Calculated properties

## BP (space group F$\bar{4}$3m, #216), in tension along [111], other stresses relaxed
r2SCAN meta-GGA results
bond distance r_B–P (bond with the largest elongation, ε$_{tensile}$ = 12.5%): 2.220 Å
bond distance r_B–P (bond with the largest elongation, ε$_{tensile}$ = 15%): 2.294 Å
bond distance r_B–P (bond with the largest elongation, ε$_{tensile}$ = 17.5%): 2.377 Å